HSE06 run on rocksalt sodium hydride finished: computed band gap = 4.85 eV
PBE run on Ga1 Ni8 [I4/mmm, tetragonal] finished: computed band gap = 0.00 eV
HSE06 run on Bi3 Li1 O6 [R3, rhombohedral] finished: computed band gap = 3.12 eV
HSE06 run on potassium fluorotitanate [P6₃mc, hexagonal] finished: computed band gap = 7.33 eV
PBE run on Ge2 Sb4 Te5 [R3̄m, rhombohedral] finished: computed band gap = 0.00 eV
r2SCAN run on Gd2 H3 S3 Sc1 [P6̄m2, hexagonal] finished: computed band gap = 1.91 eV
PBE run on Mg1 Sb2 Sr2 [Cmc2₁, orthorhombic], no spin finished: computed band gap = 0.92 eV
r2SCANh run on cubic calcium titanate [Pm3̄m, cubic] finished: computed band gap = 3.18 eV [measured: CaTiO3 (perovskite, Pnma): band gap = 3.56 eV]
HSE06 run on As4 Cd3 Cs2 Sn1 [Cm, monoclinic] finished: computed band gap = 0.00 eV
r2SCAN+rVV10 run on O4 Pt1 V1 [I4₁md, tetragonal] finished: computed band gap = 0.70 eV
r2SCAN run on H1 Li1 Pd1 [P4/mmm, tetragonal] finished: computed band gap = 0.00 eV
HSE06 run on C8 Cl1 K1 [P3m1, trigonal] finished: computed band gap = 0.00 eV